crystal; system; method; remark; thermochemical threshold energy at 0 K [eV]
the gas-phase dissociative ionization e⁻ + GaH(NEtMe) → Ga(NEtMe)⁺ + H + 2 e⁻; -; r2SCAN-D4//ωB97X-D3(BJ); not checked against measurements; 8.69
reaction SnF(NH2)3(g) + e⁻ → SnF(NH2)2(g) + NH2⁻(g); -; B2GP-PLYP-D3(BJ)//ωB97X-D3(BJ); not checked against measurements; 2.42
gas-phase dissociative electron attachment e⁻ + Zr(iPr)(OMe)3 → Zr(OMe)3 + iPr⁻; -; PBE0-D3(BJ)//ωB97X-D3(BJ); not checked against measurements; 2.94
gas-phase dissociative electron attachment e⁻ + HfCl4(py) → HfCl3(py)⁻ (rearranged) + Cl; py: pyridine; PBE0-D3(BJ)//ωB97X-D3(BJ); not checked against measurements; 2.58
electron-impact ion-pair formation from gas-phase SF2 giving SF⁺ and F⁻; -; B2GP-PLYP-D3(BJ)//ωB97X-D3(BJ); not checked against measurements; 10.41
dissociative attachment of a free electron to HfH2F2 (gas phase, products HfH2F⁻ and F); -; ωB97M-V//ωB97X-D3(BJ); not checked against measurements; 6.64
electron-impact cracking of MoHF3 gas to MoHF2⁺ + F + 2e⁻; -; ωB97M-V//ωB97X-D3(BJ); not checked against measurements; 14.21
reaction GeH2(SiH3)(g) + e⁻ → GeH2(g) + SiH3⁻(g); -; B2GP-PLYP-D3(BJ)//ωB97X-D3(BJ); not checked against measurements; 0.87
the gas-phase dissociative ionization e⁻ + S(NH2)2 → H2NS⁺ + NH2 + 2 e⁻; -; r2SCAN-D4//ωB97X-D3(BJ); not checked against measurements; 11.25
gas-phase DEA reaction e⁻ + LuCl → Lu + Cl⁻; -; r2SCAN-D4//ωB97X-D3(BJ); "not checked against measurements; includes a large, rough spin-orbit shift; an atom's spin-orbit lowering may be too small"; 1.91
dissociative (e,2e) reaction of gas-phase CF3CN leading to atomic N and rearranged CF3C⁺; parent molecule: trifluoroacetonitrile; ωB97M-V//ωB97X-D3(BJ); -; 17.60
ionizing collision of an electron with a free GeCl2(OH) molecule producing GeCl(OH) + Cl⁺ + 2e; -; ωB97M-V//ωB97X-D3(BJ); not checked against measurements; 14.75